When a neutral vacancy on the oxygen sublattice (VO) in alpha-quartz SiO2 (27-atom cell) is calculated with PBEsol, the mean outward NN displacement Δr around the defect is -0.323 Å and the maximum host-atom displacement is 0.681 Å.
When a sheet of SnSbTe3 (P21/m) (1 layer) is calculated with r2SCAN+rVV10, the E_vac − E_F is 4.96 eV.
We ran r²SCAN on a neutral vacancy on the copper sublattice (VCu) (site 1 of 3) in CoCu7 (I4/mmm, tetragonal) (32-atom cell, Cu-rich) and found that its formation energy E_f is 1.37 eV.
When the (11-20) surface of K2MgCoH6 (P-3m1) (8.6 Å film) is calculated with r2SCAN+rVV10, the surface energy per unit area is 0.36 J/m².
When B2TeSeS2 (P-1) is calculated with HSE06+D3 (remark: doubtful: the cell and its end members may not have kept one structure), the alloy formation enthalpy from the P-1 parent compounds BSeS and BTeS is -0.969 meV per atom.
We ran r²SCAN on a neutral vacancy on the germanium sublattice (VGe) in Ti4GeSi (P4/mcc, tetragonal) (24-atom cell, from the pure elements) and found that its formation energy E_f is 2.84 eV.
We ran r²SCAN on a neutral vacancy on the titanium sublattice (VTi) in Sr2TiTaO6 (Fm-3m, cubic) (40-atom cell) and found that its mean outward NN displacement Δr around the defect is 0.092 Å and its maximum host-atom displacement is 0.255 Å.
When Pd3Pt5Si2Ge6 (Pm, monoclinic) is calculated with r²SCAN, the electronic density of states near the Fermi level (within about 0.4 eV) is 0.268 states/eV per atom.